InFeTi2 in #123, (110) surface plane, 6.1 Å thick film; DFT (LDA) (remark: doubtful: it includes the strain energy of another functional's geometry); surface energy σ 1.85 J m-2
NpLi2Na2O5 in #8; DFT-PBEsol; bulk modulus K 62 GPa
Al5P2As2Sb in #8, (010) surface plane, 4.0 Å thick film; WC; ionisation energy 5.52 eV
Co3Fe2, (0001)-cut slab, t_film ≈ 10 Å, surface ∥ parent {111}_cubic; DFT-PBEsol (remark: not the ground state); work function φ 5.25 eV
Al3RuNb2, (10-10)-cut slab, thickness: approx. 13 Å, indexing: ordered cell, substitution: Ti for outermost Al; DFT-PBEsol; work function φ 3.95 eV
Hf3Co2Zn3 in P31m; DFT-PBEsol; electronic density of states near the Fermi level (within about 0.4 eV) 0.671 states/eV per atom
ScGeBiTe4 in #160, 2D sheet, 1 monolayer; r2SCAN+rVV10; conduction-band effective mass 0.51 m0
La2Ir4Sn3Ge in P-4m2, neutral Sn-on-Ir antisite (site 1 of 3), 30-atom cell, from the pure elements; r2SCAN+SOC (remark: doubtful: it includes the strain energy of another functional's geometry); energy of formation 1.29 eV
Au8Ni in #139, (001) surface plane, 4.0 Å thick film; PBEsol+SOC; magnetic moment 0.06 μB per atom
Ti3Cu2AgAl9 in R3; MACE-MPA-0 (machine-learned potential); ΔE_f -0.09 eV atom⁻¹
FeWV2 in #225; PBEsol+DMFT; maximum dynamically screened moment of a d shell in the paramagnetic state 0.266 μB; largest instantaneous d-electron local moment 1.827 μB; quasiparticle mass enhancement 1/Z 1.301
SnPt2Y in #194, (10-10) surface plane, 3.9 Å thick film; DFT-PBEsol; electronic density of states near the Fermi level (within about 0.2 eV) 0.732 states/eV per atom
ZnAgAsO4 in #82, (100) surface plane, 12.4 Å thick film; DFT (LDA) (remark: doubtful: it includes the strain energy of another functional's geometry); surface energy σ 0.70 J m-2
IrRb2CsO4 in #119; evGW0@r2SCAN (remark: doubtful); computed widest band gap in the vicinity of the Fermi level 2.500 eV
Sn2Ti2Sc2O in #139, O-site Cl (ClO), 1/5 substitution; TM; electronic density of states near the Fermi level (within about 0.4 eV) 0.831 states/eV per atom
BaLi4As2 in #166, (11-20) surface plane, 11.1 Å thick film; LAK; ionisation energy 3.78 eV
In6AsSb5 in #99, neutral Sb vacancy (VSb) (site 1 of 5), 24-atom cell, chemical potentials of the pure elements; PET-MAD-S 1.6 (machine-learned potential); energy of formation 0.59 eV
SnCs2Cl2I2 in #139, (100) surface plane, 11.1 Å thick film; DFT-PBEsol; computed VBM–CBM gap 2.06 eV; vs experiment: bulk SnCs2Cl2I2 (I4/mmm): optical gap 2.62 eV (powder, diffuse reflectance)
Rb2TcBr2I4 in C2/m; DFT-HSE06; electronic density of states near the Fermi level (within about 0.2 eV) 0.522 states/eV per atom
Ti2TaGe in P4/mmm, In substituting for Ge, 1 in 8; MS0 (remark: doubtful: it includes the strain energy of another functional's geometry); substitution energy 1.23 eV
marcasite-type RuN2; DFT-r2SCAN (remark: doubtful); ΔE_f 0.26 eV atom⁻¹
TiTaWRu in P4mm, neutral Ti vacancy, 32-atom cell; DFT-r2SCAN; average outward breathing displacement of the defect's nearest neighbours -0.035 Å; maximum host-atom displacement 0.101 Å
PdY2As2 in #186, (10-10) surface plane, 11.0 Å thick film; DFT-PBEsol; electronic density of states near the Fermi level (within about 0.2 eV) 0.397 states/eV per atom
ZrTi5C6 in P-3m1, N substituting for C (site 1 of 3), 1 in 24; DFT-HSE06; substitution energy -2.30 eV